| formula | symmetry | case | theory | remark | result |
|---|---|---|---|---|---|
| fluorinated monoclinic HfO2(-111), with 18.3 F per nm² | - | surface F atom (bonded to Hf, and to Hf of the adsorbate; 0.5 Å above the adsorbate-free surface's top heavy atom) beside intact adsorbed HfCp(NMe2)3, coverage 0.76 per nm² | r²SCAN ΔSCF on r²SCAN+rVV10 geometries | its lab check passed, but had no case like this; the surface is metastable, as it has a lower form; a bond of the surface opens | F 1s binding energy (referenced to the vacuum level of the adsorbate-free surface, calibrated to one measured line) 692.66 eV |
| amorphous oxide of In and Ga in the atomic ratio 2:1 | - | In atom (bonded to 5 O and 1 H; to 6 O without the defect; 2.12 Å from the defect) at an O vacancy holding one H (charge +1; as H on metal; the missing O was bonded to 2 In and 2 Ga; nearest metals In at 1.9 Å, Ga at 2.0 Å, In at 2.1 Å, Ga at 2.9 Å and Ga at 3.6 Å) | HSE06 on r²SCAN geometries | such values missed their lab check, which had only other elements; a learned potential made the glass; includes a lasting rearrangement of the glass | ¹¹⁵In nuclear quadrupole coupling constant (C_Q) 293 MHz |
| 2H-aluminum nitride | - | nitrogen–aluminum divacancy, net spin 1 μB at charge +3 and 0 μB at charge +2, in a metastable form at charge +2 | HISS | the spin is unsure; may be a broken-symmetry spin state; the carrier changes its orbital on the way; such barriers missed their lab check, and real ones can be far lower | classical hole capture barrier at charge +2 from the configuration coordinate diagram 0.00 eV; hole capture barrier from Marcus theory (initial charge state +2) 0.01 eV |
| the reactant complex of the gas-phase abstraction Sn(N(CH3)2)4 + OH → Sn(CH3NCH2)(N(CH3)2)3 + H2O | - | doublet | r²SCAN-D4//ωB97X-D3(BJ) | not checked against measurements | enthalpy relative to the separated reactants at 298 K -191.0 kJ/mol |
| AlP (space group F-43m) doped with 3.8×10²⁰ cm⁻³ S occupying 1.56% of the P sublattice | - | periodic array of neutral dopants, at the undoped r2SCAN lattice, no spin-orbit coupling | DFT (r2SCAN) | not checked against measurements | number of free electrons donated by each dopant atom 1 |
| the reaction AlHCl2* → AlCl2* + H* on Al/Cu-terminated η2-CuAl(001) (axes b < c < a) | - | - | optB88-vdW//rev-vdW-DF2 | this method puts whole depositions too far uphill | reaction energy at infinite separation of the adsorbed species 0.26 eV |
| a-ZrO2/a-Al2O3 stack | - | Zr atom (bonded to 5 O at 2.01 to 2.19 Å and 1 Al at 3.15 Å; 2.1 Å from the defect's centre; 1.0 Å into the amorphous ZrO2 from the interface) at an O vacancy (charge 0; 0.1 Å into the amorphous Al2O3 from the interface) in a stack | r²SCAN ΔSCF on HSE06 geometries | atoms' shifts narrowly missed their lab check; one small model of the interface | Zr 3d BE shift (reference: mean peak position inside the amorphous ZrO2, defect absent) -0.56 eV |
| surface step SiH3CH3* → CH3* + SiH3* on CoSi(100), cobalt/silicon-terminated, precovered by 0.6 iPr-dad per nm² | - | 1.56 nm² cell, iPr-dad: 1,4-diisopropyl-1,4-diazabutadiene | RPBE//rev-vdW-DF2 | the barrier may be too high, as the path starts above the reactants' lowest state; the clean surface was searched harder than the layer; the clean surface's value is doubtful; the clean surface's cell may differ in width | ΔΔE_TS (covered − clean, each vs. gas phase) 0.23 eV |
| trimolybdenum silicide | Pm-3n, no. 223 | S interstitial defect, most stable site, S taken from S2 gas | PBEsol on rescaled r²SCAN geometries | not checked against measurements | E_sol (no ZPE) 4.60 eV; heat of solution with the ZPE correction calculated in r2SCAN 4.65 eV |
| rhodium silicide | Pnma, no. 62 | bound Ar–vacancy pair, with the vacancy on the Rh site, | PBEsol on rescaled r²SCAN geometries | not checked against measurements; the small cell strains the interstitial, raising its energy | log₁₀ c_v for 50% Ar trapping at 100 °C (c_v in vacancies per host atom) -49.1; log₁₀ c_v for 50% Ar trapping at 400 °C (c_v in vacancies per host atom) -27.4; log₁₀ c_v for 50% Ar trapping at 800 °C (c_v in vacancies per host atom) -17.3 |
| antipolar orthorhombic (Pbca) HfO2 with S on 6.25% of the anion sites | - | stress-free, Hf32O60S4 cell | DFT (r2SCAN) | not checked against measurements | ΔE vs. Pca2_1 -31.0 meV per formula unit |
| Sn substituting for Ti at the (011) twin boundary in C54 TiSi2 | - | 0.88 solute atoms per nm², with a the shortest axis and c the longest | RPBE | not checked against measurements | most-stable-site segregation energy, bulk TiSi2 same-site reference, negative when bound -0.79 eV |
| Ba-substituted Pbca HfO2 (antipolar orthorhombic), Ba/(all cations) = 6.25%, compensating O vacancy site fraction = 3.12% | - | clamped to the polar phase's (001) plane at +2% biaxial strain, in its own lowest orientation, one quasi-random Hf30Ba2O62 cell | r²SCAN+rVV10 | not checked against measurements | calculated electronic band gap (counting any defect levels) 4.61 eV |
| amorphous InGaZnO_x (In/Ga/Zn molar ratio 1/1/2) | - | Zn atom (neighbours O at 1.84, 1.85 and 1.99 Å; nearest metal Ga at 2.96 Å; 2.58 Å from the defect) at an O vacancy (charge +2; the missing O was bonded to 2 Ga and 1 Zn; nearest metals Zn at 2.6 Å, Ga at 2.9 Å, Ga at 3.0 Å, Zn at 3.1 Å and Zn at 3.2 Å) | HSE06 ΔSCF on r²SCAN geometries | not checked against measurements; a learned potential made the glass; includes a lasting rearrangement of the glass; without the cell's charged background, about 0.2 eV higher per unit of positive charge | zinc 2p core-level binding energy minus its mean value in the film without defects 0.73 eV |
| bare wurtzite ZnO(10-10) | - | Zn atom (in C2H5Zn; bonded to C, and to O of the surface) of the adsorbed product of the step ZnEt2 → ZnEt* + Et*, coverage 0.75 per nm² | PBEsol ΔSCF on r²SCAN+rVV10 geometries | not checked against measurements; the product may have lower forms | ΔE_B(Zn 2p3/2) relative to Zn bonded to 2 C in gas-phase DEZ -0.89 eV |
| amorphous InGaZnO_x (In/Ga/Zn molar ratio 3/2/1) | - | O atom (bonded to 2 In, 1 Ga and 1 Zn; to 1 In, 1 Ga and 1 Zn without the defect; 2.61 Å from the defect) at interstitial H (charge +1; as a hydroxyl; nearest metals Zn at 2.4 Å, In at 2.5 Å, Zn at 2.5 Å, Ga at 2.6 Å and Zn at 2.7 Å) | DFT (r2SCAN) | such values missed their lab check; a learned potential made the glass | ¹⁷O NMR quadrupolar coupling parameter C_Q -4.27 MHz; quadrupolar asymmetry parameter η_Q 0.70 |
| β-silicon carbide | - | complex of the Si vacancy and N incorporated on the C sublattice, 3C polytype, charge -1, spin 1, about C3v symmetry, nucleus: N with 3 Si at 1.77 Å, part of the defect, 3.43 Å from the atom with the most spin | r²SCAN on HSE06 geometries | in a test radical the isotropic part was over 25% off the all-electron value | ¹⁴N isotropic hyperfine coupling constant -1.40 MHz; ¹⁴N anisotropic hyperfine constant b (A∥ = a + 2b) -0.02 MHz |
| β-silicon nitride | P63/m, no. 176 | complex of Mg incorporated on the Si sublattice and C incorporated on the Si sublattice, charge -1, spin 1/2, about C1 symmetry, nucleus: C with 3 N at 1.31 to 1.42 Å, part of the defect, 2.65 Å from the atom with the most spin | r²SCAN on HSE06 geometries | - | integrated spin magnetization in the atom's Voronoi volume -0.001 electrons |
| single ruthenium adatom on Cu(111) whose surface layer is a quarter Cr | - | - | transition-state theory on r²SCAN+rVV10 with PBEsol's prefactor | not checked against measurements; the search for paths was incomplete; the program warned about an electronic state; functionals disagree on its spin; the added element's arrangement is assumed; only a scale, as the barrier is under 3 kT | per-path rate constant for hopping in the lowest-barrier direction at 25 °C 1.9e+11 s⁻¹; per-path rate constant for hopping in the lowest-barrier direction at 100 °C 3e+11 s⁻¹; per-path rate constant for hopping in the lowest-barrier direction at 250 °C 4.9e+11 s⁻¹; per-path rate constant for hopping in the lowest-barrier direction at 400 °C 6.5e+11 s⁻¹ |
| isolated W adatom on 2 ML of pseudomorphic Ag on Pt(111) | - | - | RPBE | not checked against measurements; the added element's arrangement is assumed | lowest-barrier direction's hop activation energy 0.035 eV |
| a single Ge adatom on Rh(111) | - | - | DFT (PBEsol) | - | nearest-neighbor Rh distance at the saddle point of the minimum-barrier hop 2.35 Å; transition-state height above the clean surface's topmost atom, for the lowest-barrier hop 1.91 Å; net Bader charge at the saddle point of the lowest-energy hopping path 0.42 e; magnitude of the adatom's Hirshfeld magnetic moment (spin only) at the easiest hop's transition state 0.00 μ_B |
| first transition state for Ge-O bond cleavage by HF with H3O⁺ in the GeO2 cluster model Ge(OGeH3)2(OH)-OGeH3 in water | - | 3 further explicit waters, etchant at 1 mol/L, its parts already together, associative path; at this point: Ge-F forms and 2 H transfers | B3LYP-D4/C-PCM | - | Ge–O(leaving group) distance 1.856 Å; unsigned wavenumber of the imaginary mode 81 cm-1; length of the partially formed Ge-F bond 2.515 Å; forming bond–leaving group bond angle 173 degrees |
| wurtzite gallium nitride | - | complex of Fe incorporated on the Ga sublattice and B incorporated on the Ga sublattice, net spin 4 μB at charge +1 and 5 μB at charge 0 | HSE06 + one-dimensional multiphonon theory | may be a broken-symmetry spin state; from an extrapolated curve; such values missed their lab check badly, and real capture can be far faster | direct multiphonon-emission cross section for valence-band hole capture at 300 K, q = 0 1.8e-17 cm²; direct multiphonon-emission cross section for valence-band hole capture at 150 K, q = 0 9.4e-21 cm²; direct multiphonon-emission cross section for valence-band hole capture at 450 K, q = 0 2.5e-16 cm²; hole trapping coefficient at 300 K via direct multiphonon emission, trap charge state 0 prior to capture 1.8e-10 cm³/s; E_a of the hole-capture cross-section σ_p(T) around 300 K (initial charge state q = 0) 0.20 eV |
| polar orthorhombic (Pca21) ZrO2 with La on 6.25% of the cation sites and compensating vacancies on 1.56% of the O sites | - | (111) film at +2% biaxial strain, one quasi-random Zr30La2O63 cell, uniform polarization reversal through the tetragonal structure | DFT (PBEsol) | the same calculation in r2SCAN+rVV10 missed its lab check; the tetragonal structure is distorted; real films switch at far lower fields | intrinsic coercive field from the maximum slope of the switching path, forward 14.8 MV/cm; intrinsic coercive field from the maximum slope of the switching path, backward 4.4 MV/cm |